Formula & Space group & System & Theory & Remark & Result & expt. \\
\hline
GaMgBa & P4/nmm & Ca substitutional on Mg (CaMg), substituted fraction x = 1/8 & r²SCAN & - & lattice constant a 4.825 Å; lattice parameter c 8.052 Å; average distance from the dopant site to its 4 nearest neighbors 3.029 Å; relative variation of the volume per atom 2.317 % & - \\
RhLa$_{3}$Se$_{2}$ & I4/mmm & (110) face, d$_{slab}$ = 12.1 Å & GGA-PBEsol & - & γ$_{surf}$ 0.6 J m-2 & - \\
Al$_{7}$GaP$_{8}$ & P$\bar{4}$2m & Hg substitutional on Al (HgAl) (site 2 of 4), substituted fraction x = 1/14 & GGA-PBEsol & - & energy of substitution 2.2 eV & - \\
SnFe$_{2}$Zr & Fm$\bar{3}$m & - & PET-MAD-S 1.6 (machine-learned potential) & - & atomic volume 15 Å³ per atom & - \\
Ca4S3 & R-3m & (11-20) surface, 9.9 Å film & GGA-PBEsol & - & γ$_{surf}$ 0.9 J m-2 & - \\
Cu$_{3}$Ni & Pmmn & (001) face, d$_{slab}$ = 4.3 Å & HSE12s & - & computed band-gap energy 0.0 eV & bulk Cu0.75Ni0.25 (alloy, Fm-3m): band gap 0 eV (metallic, no gap) \\
Al$_{7}$GaAs$_{4}$Sb$_{4}$ & R3m & neutral Ga antisite on the Al site (GaAl) (site 3 of 7), 48-atom supercell, referenced to the pure elements & r²SCAN & - & E$_{form}$ 0.1 eV & - \\
zirconium(IV) sulfide & R$\bar{3}$m & - & HISS & - & computed smallest valence-to-conduction band gap at the same k-point 3.055 eV; harmonic average of the effective mass of holes over crystal directions 0.796 m0 & - \\
WTaN & P31m & (10$\bar{1}$0) face, d$_{slab}$ = 18.0 Å & HSE & - & average DOS within approximately ±0.2 eV of the Fermi level 0.393 states/eV per atom & - \\
Ni$_{3}$MnSr$_{2}$Ge$_{4}$ & C222 & Zn substitutional on Ni (ZnNi) (5-fold site), substituted fraction x = 1/9 & WC & doubtful: it includes the strain energy of another functional's geometry & energy of substitution 0.4 eV & - \\
BiBaS$_{2}$F & P4/nmm & - & HISS & - & computed smallest valence-to-conduction band gap at the same k-point 1.536 eV & - \\
Au$_{3}$Hf$_{2}$ & P4/nmm & (001) face, d$_{slab}$ = 14.9 Å & GGA-PBEsol & - & average DOS within approximately ±0.2 eV of the Fermi level 1.089 states/eV per atom & - \\
V3Cr5 & P4/mmm & (110) surface, 8.1 Å film & r²SCAN & - & average nearest-neighbor distance ⟨d$_{NN}$⟩ 2.400 Å; vertical distance between the film's topmost and bottommost nuclei 6.059 Å; separation of the closest pair of atoms 2.342 Å & - \\
Bi$_{2}$EuO$_{4}$Br & P4/mmm & neutral Eu antisite on the Bi site (EuBi), 32-atom supercell, referenced to the pure elements & MACE-MPA-0 (machine-learned potential) & - & E$_{form}$ -3.6 eV & - \\
Fe$_{4}$MnV$_{5}$ & P4/mmm & - & SevenNet-0 (machine-learned potential) & - & bulk modulus B 201 GPa & - \\
Au$_{2}$MgCa & P4/mmm & neutral Mg vacancy (VMg), 32-atom supercell, referenced to the pure elements & optB88-vdW & doubtful: it includes the strain energy of another functional's geometry & E$_{form}$ 1.5 eV & - \\
ScSb$_{5}$Se$_{3}$Te$_{6}$ & Cm & - & HSE06+D3 & - & atomic volume 30 Å³ per atom & - \\
InMg$_{8}$ & I4/mmm & neutral O interstitial (O$_{i}$), 27-atom host supercell & HSE & - & average DOS within approximately ±0.4 eV of the Fermi level 0.355 states/eV per atom & - \\
Pb6S5Te & C2/m & (100) surface, 10.4 Å film & AM05 & - & CBM depth below vacuum 3.1 eV & - \\
Ti$_{4}$CO$_{5}$ & C2/m & - & HISS & - & computed band-gap energy 0.0 eV & - \\
L21 AlCo$_{2}$Ti & - & - & GGA-PBEsol & - & atomic volume 12 Å³ per atom & - \\
GaFe$_{3}$Si$_{2}$ & P6/mmm & - & SevenNet-l3i5 (machine-learned potential) & - & polycrystalline shear modulus in the Voigt-Reuss-Hill approximation 80.01 GPa; Hill-averaged Young's modulus 205.4 GPa; elastic stiffness coefficient c$_{11}$ 287.0 GPa; elastic stiffness coefficient c$_{12}$ 131.8 GPa; elastic stiffness coefficient c$_{13}$ 78.89 GPa; elastic stiffness coefficient c$_{33}$ 278.8 GPa & - \\
Ni2In2Bi & P3m1 & Si substituting for Bi, 1 in 6 & HSE & - & average DOS within approximately ±0.4 eV of the Fermi level 0.340 states/eV per atom & - \\
W$_{4}$Ta$_{3}$ & I4/mmm & (101) face, d$_{slab}$ = 9.5 Å & HSE12 & - & computed band-gap energy 0.0 eV & - \\